First-principles data

| Compound | System | Functional | Remark | Result |
|---|---|---|---|---|
| W (110), bare | bis(tert-butylimido)bis(dimethylamido)molybdenum adsorbed on a full inhibitor layer of acetylacetone (enol) (bound by Hacac → C5H7O2* + ½ H2; 2.7 per nm²), 1.48 nm² cell, gas at 10 Pa | transition-state theory on r²SCAN+rVV10 | not checked against measurements; with estimated vibrations | log10 of the equilibrium fractional coverage by the intact molecule at 250 °C, ignoring reactions -8.1 |
| amorphous HfO2 with 6.7 OH per nm² | 1-hexene adsorbed, 1.19 nm² cell, gas at 10 Pa | transition-state theory on r²SCAN+rVV10 | not checked against measurements; one patch of a glass that a learned potential made | log10 of the equilibrium fractional coverage by the intact molecule at 250 °C, ignoring reactions -5.1 |
| amorphous Si3N4, surface groups: 4.3 NH2/nm² + 4.3 NH/nm² | bis(ethylcyclopentadienyl)ruthenium adsorbed on a full inhibitor layer of benzoic acid (bound by PhCOOH + NH2* → C7H5O2* + NH3; 4.3 per nm²), 1.16 nm² cell, gas at 10 Pa | transition-state theory on r²SCAN+rVV10 | not checked against measurements; one patch of a glass that a learned potential made; the slab has a lower form; with estimated vibrations | log10 of the equilibrium fractional coverage by the intact molecule at 250 °C, ignoring reactions -8.4 |
| amorphous SiO2 with 4.1×10¹⁴ OH/cm² | MoCl5 adsorbed on a full inhibitor layer of 1,3-dimethylimidazol-2-ylidene (bound by IMe + H* → C5H9N2*; 0.7 per nm²), 1.45 nm² cell, gas at 10 Pa | transition-state theory on rev-vdW-DF2//r²SCAN+rVV10 | not checked against measurements; one patch of a glass that a learned potential made; the slab has a lower form; with estimated vibrations | log10 of the equilibrium fractional coverage by the intact molecule at 400 °C, ignoring reactions -0.1 |
| Cu (111), bare | tetrakis(tert-butoxo)hafnium adsorbed on a full inhibitor layer of butylphosphonic acid (bound by BuPO3H2 → PC4H10O3* + ½ H2; 5.4 per nm²), 1.48 nm² cell, gas at 10 Pa | transition-state theory on optB88-vdW//r²SCAN+rVV10 | not checked against measurements; with estimated vibrations | log10 of the equilibrium fractional coverage by the intact molecule at 250 °C, ignoring reactions -9.1 |
| amorphous InGaZnO4 with 6.9×10¹⁴ OH/cm² | HfCl4 adsorbed on a full inhibitor layer of butanethiol (bound by BuSH + OH* → C4H9S* + H2O; 5.2 per nm²), less one molecule per cell,, 1.16 nm² cell, gas at 10 Pa | transition-state theory on optB88-vdW//r²SCAN+rVV10 | not checked against measurements; one patch of a glass that a learned potential made; the slab has a lower form; with estimated vibrations | log10 of the equilibrium fractional coverage by the intact molecule at 250 °C, ignoring reactions -5.7 |
| Ru (0001), bare | HfCl4 adsorbed on a full inhibitor layer of aniline (bound by aniline → C6H6N* + ½ H2; 1.9 per nm²), 1.57 nm² cell, gas at 10 Pa | transition-state theory on rev-vdW-DF2//r²SCAN+rVV10 | not checked against measurements; with estimated vibrations | log10 of the equilibrium fractional coverage by the intact molecule at 250 °C, ignoring reactions 0.0 |
| Mo (110), bare | HfCl4 adsorbed on a full inhibitor layer of acetic acid (bound by AcOH → C2H3O* + O* + ½ H2; 3.9 per nm²), 1.54 nm² cell, gas at 10 Pa | transition-state theory on optB88-vdW//r²SCAN+rVV10 | not checked against measurements; with estimated vibrations | log10 of the equilibrium fractional coverage by the intact molecule at 250 °C, ignoring reactions 0.0 |
| amorphous Al2O3 with 7.2 OH per nm² | MoOF4 adsorbed on a full inhibitor layer of bis(dimethylamino)dimethylsilane (bound by SiMe2(NMe2)2 + H* → SiC4H12N* + C2H7N; 1.8 per nm²), 1.11 nm² cell, gas at 10 Pa | transition-state theory on r²SCAN+rVV10 | not checked against measurements; one patch of a glass that a learned potential made; the slab has a lower form; with estimated vibrations | log10 of the equilibrium fractional coverage by the intact molecule at 400 °C, ignoring reactions -3.1 |
| TiN(111) + 1 ML O (next-layer N sites) + 1/3 ML H (on O) | dicarbonyl(cyclopentadienyl)(ethyl)ruthenium adsorbed, 0.93 nm² cell, gas at 10 Pa | transition-state theory on optB88-vdW//r²SCAN+rVV10 | not checked against measurements | log10 of the equilibrium fractional coverage by the intact molecule at 250 °C, ignoring reactions -5.4 |
| amorphous Ta2O5 with 4.7×10¹⁴ OH/cm² | (dimethylamino)trimethylsilane adsorbed, 1.27 nm² cell, gas at 10 Pa | transition-state theory on rev-vdW-DF2//r²SCAN+rVV10 | not checked against measurements; one patch of a glass that a learned potential made; the slab has a lower form | log10 of the equilibrium fractional coverage by the intact molecule at 250 °C, ignoring reactions -6.7 |
| hydroxylated m-ZrO2(-111) with 4.5 × 10¹⁴ bridging OH/cm² | tricarbonyl(trimethylenemethane)ruthenium adsorbed on a full inhibitor layer of aniline (bound by aniline + OH* → C6H6N* + H2O; 2.3 per nm²), less one molecule per cell,, 1.33 nm² cell, gas at 10 Pa | transition-state theory on r²SCAN+rVV10 | not checked against measurements; with estimated vibrations | log10 of the equilibrium fractional coverage by the intact molecule at 250 °C, ignoring reactions -3.7 |